DFT results

With LAK on r2SCAN geometries, we obtain for a Ga atom (with a share of the trapped electrons; neighbours O at 1.91, 1.92 and 1.94 Å; nearest metal Zn at 2.51 Å; 1.72 Å from the defect) at an O vacancy holding one H (charge -1; as H on metal; the missing O was bonded to 1 Ga and 2 Zn; nearest metals Zn at 1.6 Å, Ga at 1.7 Å, Zn at 2.1 Å, Zn at 2.8 Å and Zn at 3.7 Å) in a-InGaZnO4 (low density, 5.24 g/cc) (remark: such values missed their lab check; a learned potential made the glass; it may ionize in a larger cell; metals trap two of the electrons, and in HSE06 such forms are almost never as stable as charge +1) a ⁷¹Ga NMR quadrupolar coupling parameter C_Q of -19.8 MHz and a quadrupolar asymmetry of 0.59.